First-principles data

ordered Sn$_{0.5}$Ge$_{0.5}$S$_{0.375}$Se$_{0.625}$ (Pm), Te$_{\mathrm{S}}$ defect (site 2 of 3), substituted fraction x = 1/6 by TM (remark: doubtful: it includes the strain energy of another functional's geometry) → energy of substitution 0.54 eV